- Bi7Ta3O18 (P1), interstitial H: the study of a defect (r2SCAN, against HSE06's band edges) formation energy of the defect with the Fermi level at mid-gap, under growth conditions that favour it 0.24 eV
- 1T-PdTe2: optB86b-vdW calculated density 8.12 g/cc, energy above the lowest-energy combination of other phases -47 meV atom⁻¹, Fermi-level density of states 0.50 per eV per atom [experiment: density 8.3 g/cm³ (Cd(OH)2 (C6) type, single crystal, X-ray density)]